## N3Ti2Zr (Immm), -1% (001) biaxial strain
GGA-PBE results
computed electronic band gap: 0.00 eV

## Ti2MnFe (P4/mmm), +0.75% biaxial strain in the (001) plane
GGA-PBE results
atomic volume: 13.2 Å3/atom

## ordered CdS0.5Se0.5 (P6_3mc), fixed Hg2SSe cell
HSE06 results
computed direct gap E_g,dir: 1.663 eV

## CdHg2STe2 (P3m1)
MACE-MPA-0 (machine-learned potential) results
remark: without LO-TO splitting
highest optical phonon frequency at Γ: 231 cm⁻¹

## MgS (P6_3mc), at 6 GPa
GGA-PBEsol results
dilatation ΔV/V: -8.260 %

## NbSe4W (P-6m2), -2.4% (0001) biaxial strain
GGA-PBEsol results
density of electronic states g(E) within roughly 0.2 eV on either side of the Fermi level: 0.485 states/eV per atom

## Hf4CrCN4 (R3m), on the lattice of Hf4TiCN4
r²SCAN results
magnetic moment: 0.25 μ_B/atom

## AsPPbSn (R3m)
PBE+D3(BJ) results
hole conductivity effective mass (directional harmonic mean): 0.412 m_e

## GaHgTe2 (R-3m)
GGA-PBEsol results
heat of formation: -0.17 eV atom⁻¹

## ClCsFRb (P4mm)
GW (G0W0@PBE) results
computed electronic band gap: 7.63 eV

## CoRh2CuAl8 (Cmmm), -2% biaxial strain in the (100) plane
GGA-PBE results
a-axis lattice constant: 5.517 Å
b-axis lattice constant: 8.331 Å
lattice parameter c: 8.307 Å
density: 4.734 g/cm^3
mean NN distance: 2.473 Å
d_min(Al–first shell): 2.442 Å

## GeSi4C4Sn (P3m1), +2% biaxial strain in the (10-10) plane
r²SCAN results
lattice parameter c: 14.15 Å
density: 4.300 g/cm^3
mean NN distance: 1.956 Å
d_min(C–first shell): 1.880 Å
longest C bond length in the first coordination shell: 2.112 Å
ε_⊥ (normal to the (10-10) plane): -1.116 %